DFT results

Ta((CH3)3CN)(N(CH3)2)3 + CH3OH → Ta((CH3)3CNH)(N(CH3)2)3(CH3O) addition channel in the gas phase
functional: PW6B95-D3(BJ)//ωB97X-D3(BJ)
remark: not checked against measurements
activation enthalpy at 298 K (from separated reactants, singlet path): 8.3 kJ/mol

gas-phase reaction AsH2(vinyl) → AsH + C2H4
functional: ωB97M-V//PBE0-D3(BJ)
remark: not checked against measurements; spin-contaminated; the products need a change of spin
activation enthalpy at 298 K (one step): 182.0 kJ/mol
Gibbs energy of activation at 298 K and 1 bar (one step): 181 kJ/mol
Gibbs energy of activation at 500 K and 1 bar (one step): 181 kJ/mol
Gibbs energy of activation at 700 K and 1 bar (one step): 181 kJ/mol